Simulation summary

1. Ga<sub>2</sub>SeS [P-6m2]: PET-OMat-S+D3(BJ) (machine-learned potential) G<sub>H</sub> 21.05 GPa, modulus of elasticity (Hill average) 52.21 GPa, elastic modulus C<sub>11</sub> 105.2 GPa, elastic modulus C<sub>12</sub> 25.39 GPa, elastic modulus C<sub>13</sub> 7.61 GPa, elastic modulus C<sub>33</sub> 43.57 GPa
2. NaGdO<sub>2</sub> [I4<sub>1</sub>/amd], +2% biaxial strain in the (001) plane: DFT (PBE) relative change in the (001) interplanar spacing -2.434 %
3. BVCGe [R3m]: DFT (LDA) calculated bandgap energy 0.0 eV
4. C [Fd-3m], +0.75% biaxial strain in the (111) plane: DFT (PBE) static dielectric constant ε<sub>0</sub> 6; vs lab value: unstrained C (diamond, Fd-3m): static permittivity = 5.5